When neutral S$_\text{i}$ in monoclinic Rb$_{2}$Zn$_{2}$OS$_{2}$ in No. 12 (28 atoms/cell) is calculated with HSE06, the calculated widest gap near the Fermi level is 2.584 eV and the calculated gap between filled and empty levels is 2.584 eV. When neutral Ti$_\text{Mg}$ in hexagonal MgTi$_{5}$ in No. 187 (24 atoms/cell) is calculated with PBEsol, the density of states within about 0.4 eV of the Fermi level is 1.199 states/eV per atom. When the (11-20) surface of LaAgPb in P63mc (9.7 Å film) is calculated with SOGGA (remark: doubtful: it includes the strain energy of another functional's geometry), the surface energy is 1.10 J/m2. We ran LDA on neutral In$_\text{Ba}$ in tetragonal BaZnIn$_{3}$ in No. 107 (25-atom supercell, elemental reference states) (remark: doubtful: it includes the strain energy of another functional's geometry) and found that its defect formation energy is 3.02 eV. We ran PBEsol on the (010) surface of MoRu3Ni2 in Amm2 (8.0 Å film) and found that its work function is 4.42 eV. When neutral V$_\text{Li}$ in hexagonal LiBaP in No. 194 (24-atom supercell, elemental reference states) is calculated with optPBE-vdW, the defect formation energy is 1.59 eV. When Y$_\text{Sr}$ in tetragonal BaSrMnO$_{4}$ in No. 107 (substitution level 1/4) is calculated with PBEsol+DMFT, the largest lasting moment of a d shell in the paramagnet is 3.322 μB and the largest instantaneous moment of a d shell is 3.501 μB. When a two-dimensional crystal of rhombohedral InVCGe in No. 160 (4 layers thick) is calculated with LDA, the density of states within about 0.2 eV of the Fermi level is 0.365 states/eV per atom. When Br substituting for Se in Y2TeSe in R3m (1 in 7) is calculated with PET-OMAD-S (machine-learned potential), the substitution energy is 1.44 eV. We ran HSE06 on CoNi4Al5 in C2/m and found that its calculated band gap is 0.00 eV. We ran r2SCAN+D3(BJ) on neutral Li$_\text{i}$ in trigonal Pt$_{5}$S$_{3}$Se$_{6}$Te in No. 156 (45-atom supercell, elemental reference states) and found that its defect formation energy is -1.44 eV. We ran LDA on Bi2InS4I in C2/m and found that its calculated smallest direct gap is 1.204 eV. When a neutral Au interstitial in Mg3Au12In in P4/mmm (32-atom cell, from the pure elements) is calculated with r²SCAN, the defect formation energy is 2.29 eV. When neutral H$_\text{i}$ in fluorite-type BaF$_{2}$ (Ba-rich environment, 24 atoms per supercell) is calculated with HSE06, the defect formation energy is 2.39 eV. When the monoclinic Mg$_{2}$Pd$_{3}$Zn$_{4}$ (0 1 0) surface in No. 12 (thickness t = 7.8 Å) is calculated with r²SCAN, the density of states within about 0.2 eV of the Fermi level is 0.324 states/eV per atom. We ran HSE12 on the tetragonal YPd$_{3}$Au$_{4}$ (1 0 0) surface in No. 139 (thickness t = 8.1 Å) and found that its calculated band gap is 0.00 eV.